| formula | space group | system | functional | remark | result |
|---|---|---|---|---|---|
| tetragonal barium titanate | - | Pd interstitial (Pdᵢ), Δμi = 0 for all elements, relative to the elemental phases | DFT-HSE06 | the perfect host is probably unstable at 0 K; a lower state may be missing; a hybrid suits this metal reservoir poorly; not checked against measurements | formation energy (EF = Eg/2) 2.57 eV; most stable charge state with the Fermi level at midgap 2 e; defect formation energy at the valence band maximum (q = +3) -0.89 eV; defect formation energy at the valence band maximum (q = +2) -0.78 eV; defect formation energy at the valence band maximum (q = +1) 2.15 eV; defect formation energy at the valence band maximum (q = 0) 5.37 eV |
| a-HfO₂ (6.7 OH/nm²) | - | band of the O-H stretch of weakly hydrogen-bonded OH bonded to two Hf (the lower in wavenumber of 2 such; one mode per cell) at the reacting site after the step O-H* + HfCl4 → O-HfCl3* + HCl, 1.2 nm² surface cell | DFT-PBEsol | such values missed their lab check in r2SCAN+rVV10; one small patch, and a learned potential made the glass; the product may have lower forms | harm. freq. 3471 1/cm |
| cleavage by HF in water of the Si-O bond linking SiH(CH₃)₂ and OSiH₃ in a cluster model of a silylated oxide or low-k film | - | associative attack at 1 molar etchant, with 3 more water molecules included explicitly | B3LYP-D4/C-PCM | this method missed its lab check | free-energy increase ΔG at 25 °C between the two states identified by ωB97M-V as setting the barrier 94.7 kJ mol⁻¹ |
| amorphous Ga-Zn oxide (Ga:Zn = 5:1) | - | O atom (bonded to 3 Ga; 2.21 Å from the defect) at an O vacancy (charge +2; the missing O was bonded to 4 Ga; nearest metals Ga at 2.0 Å, Ga at 2.1 Å, Ga at 2.3 Å, Ga at 2.4 Å and Ga at 3.6 Å) | LAK on r2SCAN geometries | such values missed their lab check; a learned potential made the glass | ¹⁷O quadrupole coupling C_Q (eQV_zz/h) 6.15 MHz |
| o-phase Hf₀.₅Zr₀.₅O₂ MIM stack with TiN(111) as both electrodes | - | N atom (bonded to 2 Ti at 2.10 to 2.16 Å and 3 Zr at 2.16 to 2.26 Å; 2.4 Å from the defect's centre; 1.3 Å outside the electrode's outer plane that the polarization points towards) at a Ti vacancy (in the electrode's outer plane that the polarization points towards) in a stack | DFT-r2SCAN | one small model of the interface; atoms move off their sites; the stack's own moments are left out | ground-state Bader charge of N -1.83 e |
| antipolar orthorhombic (Pbca) HfO2 with Ba on 6.25% of the cation sites and W on 6.25% of the cation sites | - | stress-free, one quasi-random Hf28Ba2W2O64 cell | r2SCAN+rVV10 | - | Bader charge of Ba (average) 1.54 e; Bader charge of Hf (average) 2.72 e; Bader charge of W (average) 3.13 e; Bader charge of O (average) -1.34 e |
| SiIOC(CH₃)(CHC(CH₃)(O))(ads) → acac(ads) + SiI(ads) on NiSi(010) with Ni/Si termination (axes b < a < c) | - | acac: acetylacetonate | harmonic transition-state theory on optB88-vdW//rev-vdW-DF2 | the same calculation in rev-vdW-DF2 missed its lab check on barriers | 200 °C forward rate constant, log10(k/s⁻¹) 12.4; 300 °C forward rate constant, log10(k/s⁻¹) 12.4; 400 °C forward rate constant, log10(k/s⁻¹) 12.5; log10 of the backward rate constant in site⁻¹ s⁻¹ at 300 °C and unit coverages 9.6 |
| B replacing a host Si atom at the Σ5 (310)[001] symmetric tilt GB of diamond-cubic Si | - | substituting on the most open Si site, charge -1, one solute atom per 0.94 nm² | DFT-r2SCAN | not checked against measurements; no finite-size charge correction | E_seg relative to a substitutional site in bulk Si (negative if bound) 0.22 eV |
| perovskite cell of 8 SrTiO₃ units with co-substitution of 1 Sr by Ba and 1 Ti by Zr | - | one quasi-random cell, stress-free, space group R3, pseudocubic axes a ≤ b ≤ c | DFT (LDA) | the same calculation in PBEsol on the r2SCAN+rVV10 structure missed its lab check | clamped-ion permittivity ε∞,a 5.93; ε∞ (E ∥ b) 5.93; ε^∞_cc 5.93 |
| the gas-phase ion-pair formation e⁻ + ScEt2(OH) → ScEt2⁺ (rearranged) + OH⁻ + e⁻ | - | - | r2SCAN-D4//ωB97X-D3(BJ) | not checked against measurements | thermochemical onset at 0 K 9.14 eV |
| transition state in the aqueous oxidation of the Si-Si bond of SiHF-Si on an edge of a ten-atom cage cut from silicon and capped with H, as on a (100) face (a cluster model of silicon) by H2O2 with HCl | - | 3 further explicit waters, etchant at 1 mol/L, its parts already together, one-step oxidation; at this point: 3 Si-O bonds form, Si-Si breaks, O-O breaks and 2 H transfers | ωB97M-V/SMD//B3LYP-D4 | - | Si-Si WBO (bond to leaving group) 0.77; IAO charge on the central Si atom 0.88 e; IAO charge on the leaving Si 0.01 e |
| reaction HCOOH* → HCO* + OH* on Ir(111) precovered with 1.9 (MeCp) per nm² | - | supercell area of 1.61 nm² | harmonic transition-state theory on optB88-vdW//rev-vdW-DF2 | the same calculation in rev-vdW-DF2 missed its lab check on clean surfaces' barriers; any barrier to entering the layer is left out | log₁₀ of the reaction probability per gas-surface collision at 300 °C, without blocking by the layer -1.8 |
| hexagonal lanthanum oxide | - | defect pair of a Hf atom occupying a La lattice site and a vacancy on the O sublattice (Hf_La–V_O), charge -2, spin 3/2, on the O site with 4 La at a mean 2.39 Å, about C3v symmetry, nucleus: La with 7 O at 2.39 to 2.79 Å, 3.87 Å from the atom with the most spin, mean of 3 alike | DD-PBE0 on HSE06 geometries | hardly checked against measurements for such a metal; the ground state is unsure; the orbital term is left out, and may be large; the isotropic part lacks core polarization | ¹³⁹La isotropic hyperfine coupling constant 1.01 MHz; lanthanum-139 axial hyperfine parameter b (with A∥ = a + 2b) 0.75 MHz |
| rutile germanium dioxide | - | Os atom occupying a Ge lattice site (Os_Ge), N↑ − N↓ equivalent to 0 μB at q = +2 and 1 μB at q = +1 | DFT-HSE06 | such energies were too low in their lab check | vertical emission energy for radiative electron capture at charge state +2 2.19 eV; E_abs for electron photoemission to the conduction band from q = +1 (vertical) 3.69 eV; vertical emission energy for recombination of a valence band hole with the defect in charge state +1 0.08 eV; vertical valence-band-to-defect transition energy, initial charge +2 1.58 eV |
| amorphous In-Ga mixed oxide with a molar In-to-Ga ratio of 3:1 | - | In atom (bonded to 6 O at 2.01 to 2.38 Å), quenched structure 5, no defects | DFT-r2SCAN | such values missed their lab check, which had only other elements; a learned potential made the glass | C_Q(¹¹⁵In) -325 MHz; ηQ 0.54 |
| bixbyite In2O3 | Ia-3 | Bi on In's site, C2-symmetric In site, charge +2, no free-carrier scattering, 1e20 defects/cm³ | PBEsol (partly with r2SCAN force constants) + T-matrix and Boltzmann transport | the same calculation in r2SCAN missed its lab check on dopants that give free carriers; the defect's scattering is probably a little low | phononic thermal conductivity kph at 200 K 19.0 W m⁻¹ K⁻¹; phononic thermal conductivity kph at 400 K 8.62 W m⁻¹ K⁻¹; phononic thermal conductivity kph at 600 K 5.83 W m⁻¹ K⁻¹ |
| magnesium oxide | Fm3̄m | defect pair of a F atom occupying an O lattice site and a vacancy on the Mg sublattice (F_O–V_Mg), charge +2, spin 3/2, about C2v symmetry, nucleus: O with 5 Mg at 2.13 to 2.25 Å, 2.96 Å from the atom with the most spin | DD-PBE0 on HSE06 geometries | HSE06, which gave the structure, may spread the hole too far | isotropic ¹⁷O hyperfine constant A_iso -17.1 MHz; ¹⁷O dipolar hyperfine coupling T (A∥ = a_iso + 2T) -40.1 MHz; CQ(¹⁷O) -15.3 MHz; ∫(ρ↑ − ρ↓) dV over the atom's Voronoi cell 0.822 electrons |
| non-defective Al-O bond near the Al₂O₃-on-In₀.₅Ga₀.₅As(001) interface (As-terminated) | - | 1.0 Å into the amorphous Al2O3 from interface 1, the upper As-terminated (001) face of In0.5Ga0.5As against Al2O3, total charge 0, reaction: Al-O + HCl → Al-Cl + H-O | DFT-r2SCAN | one path at one site in one model; the bonds that change differ from those named; an end point may not be fully relaxed; more than one step, with one saddle converged; not checked against measurements | transition-state energy relative to the isolated neutral site and gas-phase HCl 1.99 eV |
| CaO | Fm-3m | in tension along [110], other stresses relaxed | DFT-PBEsol | - | true stress σ at a tensile strain of 15% 19.9 GPa |
| a-Al₂O₃ (7.2 OH/nm²) | - | band of the Al-O stretch of OH bonded to Al (mixed with the bend of OH bonded to Al; the 2nd highest in wavenumber of 3 such; one mode per cell), 1.1 nm² surface cell | rev-vdW-DF2 | one small patch, and a learned potential made the glass | average interatomic distance in the bonds that stretch 1.749 Å |
| clean Ru(0001) surface | - | surface Ru atom (bonded to 9 Ru, and to C of the adsorbate; 0.1 Å above the adsorbate-free surface's top heavy atom) beside intact adsorbed 2,2,6,6-tetramethyl-3,5-heptanedione (enol), adsorption density 0.63 nm⁻² | r2SCAN ΔSCF on r2SCAN+rVV10 geometries | its lab check passed, but had no case like this | Ru 3d5/2 core-level binding energy relative to EF (calibrated against one experimental peak) 279.55 eV; Ru 3d5/2 binding energy shift relative to the substrate peak -0.45 eV; initial-state contribution to the Ru 3d5/2 core-level shift relative to the substrate peak -0.37 eV; final-state (screening) contribution to the Ru 3d5/2 binding energy shift from the substrate line -0.08 eV |
| β-Si₃N₄(0001) with 6.0 NH₂/nm² and 6.0 NH/nm² | - | band of the antisymmetric N-H stretch of NH2 bonded to Hf (the higher in wavenumber of 2 such; one mode per cell) at the reacting site after the step N-H* + N-Hf(NH2)3* → (N)2Hf(NH2)2* + NH3 (earlier: HfCl4 binds at N-H and loses Cl as HCl, then NH3 replaces the grafted group's Cl with NH2, releasing HCl (three times)), 1.5 nm² surface cell | rev-vdW-DF2 | the product may have lower forms | average interatomic distance in the bonds that stretch 1.020 Å |
| 4H-silicon carbide | P6₃mc | Ag interstitial (Agᵢ), 4H polytype, charge 0, spin 1/2, about Cs symmetry, nucleus: Si with 3 C at 1.79 to 1.96 Å, 1 Ag at 2.15 Å and 3 Si at 2.44 to 2.55 Å, with the most spin | DD-PBE0 on HSE06 geometries | this charge is never the stable one; the isotropic part lacks core polarization | ²⁹Si a_iso -380 MHz; A_dip(²⁹Si) (A∥ = A_iso + 2A_dip) -43.3 MHz |
| an SnS-type monolayer of PbGeSSe (Ge and Se above, Pb and S below) | - | relaxed from a polar start | r2SCAN+rVV10 | not checked against measurements | Pb–Se distance at Pb with 5 neighbours 2.76 Å; closest Pb–S contact around 5-coordinate Pb 2.81 Å; longest Pb–S bond length (5-fold coordinated Pb) 3.14 Å; Ge–S distance at Ge with 5 neighbours 2.39 Å; closest Ge–Se contact around 5-coordinate Ge 2.65 Å; longest Ge–Se bond length (5-fold coordinated Ge) 3.30 Å |
| formation of Mo(C₆H₆)₂* and NH₃* from Mo(C₆H₆)₂(NH₃)* on the Mo/N-terminated (001) facet of β-phase Mo₂N | - | - | harmonic transition-state theory on rev-vdW-DF2 | this method missed its lab check on barriers; an adsorbed state has a lower form, perhaps behind a barrier; the program warned about an electronic state; a lower minimum than the products' lies just after the saddle; no saddle, as the path falls straight to the products | log10 of the backward rate constant in site⁻¹ s⁻¹ at 300 °C and unit coverages 13.1 |
| hydrogenated a-SiC containing 42 atom % H (Si₄₀C₄₄H₆₀ supercell) | - | one He atom, at one cell's bottleneck, in a ring of 13 Si and 13 C atoms, centred 1.23 Å from the nearest atom of the undisturbed glass, closest contact He to H 1.78 Å | rev-vdW-DF2 on r2SCAN+rVV10 geometries | not checked against measurements; the glass is a bond-switching model | energy barrier for permeation from the gas phase to the highest saddle point on the most favourable path through the glass 0.63 eV; ETS − E_min for diffusion (TS: highest point of the easiest path through the glass, min: lowest-energy site) 0.65 eV |
| HZO | Pc | N interstitial (Nᵢ), spin state with total moment 0 μB for defect charge +5 and 1 μB for defect charge +4, metastable form of the defect at charge +4 | DD-r2SCAN | one charge is never the lowest (negative U); an unsure charge correction; one vibration describes it poorly; a lower structure may be missing; such values missed their lab check | Huang–Rhys factor in charge state +5, starting from the geometry of charge state +4 28; energy of the effective phonon mode at charge +5, 1D configuration coordinate for the +5/+4 transition 57 meV; Huang–Rhys factor in charge state +4, starting from the geometry of charge state +5 110; energy of the effective phonon mode at charge +4, 1D configuration coordinate for the +5/+4 transition 38 meV |
| decomposition of CNH₂* into CNH* and H* over the Mo/Si-terminated (110) facet of MoSi₂ in its tetragonal phase | - | - | harmonic transition-state theory on optB88-vdW//rev-vdW-DF2 | the same calculation in rev-vdW-DF2 missed its lab check on barriers | 200 °C forward rate constant, log10(k/s⁻¹) 1.1; 300 °C forward rate constant, log10(k/s⁻¹) 3.3; 400 °C forward rate constant, log10(k/s⁻¹) 4.8; log10 of the backward rate constant in site⁻¹ s⁻¹ at 300 °C and unit coverages 5.7 |
| bare W(110) | - | N atom (bonded to 3 F, and to W of the surface) of intact adsorbed NF3, coverage 0.88 per nm² | PBEsol ΔSCF on r2SCAN+rVV10 geometries | its lab check passed, but had no case like this; at best metastable, as a reacted form is lower | N 1s core-level binding energy relative to EF (calibrated against one experimental peak) 404.78 eV |
| clean cubic TaN(100) in a distorted geometry | - | Si atom (bonded to O and 3 C) of intact adsorbed SiMe3(OMe), adsorption density 0.65 nm⁻² | PBEsol ΔSCF on r2SCAN+rVV10 geometries | not checked against measurements; the thin slab distorts; the surface is metastable, as it has a lower form; the slab is probably too thin, so it may be 0.4 eV off; at best metastable, as a reacted form is lower; the hole is probably overscreened in this small cell | core-level Si 2p3/2 binding-energy shift (relative to Si bonded to O and 3 C in gaseous SiMe3(OMe), after adding the adsorbate-free surface's work function) -0.23 eV |
| gaseous RuH(PhEt)(PH2) | - | PhEt: ethylbenzene | ωB97X-D3(BJ) | - | total dipole moment 3.18 D |
| the reaction Al(CH3)2I* → Al(CH3)2* + I* on Al/Cu-terminated η2-CuAl(001) (axes b < c < a) | - | - | optB88-vdW//rev-vdW-DF2 | the same calculation in rev-vdW-DF2 missed its lab check | activation energy from the adsorbed reactant 0.39 eV; transition-state level on the energy profile, with the gas-phase reactant as zero -1.41 eV |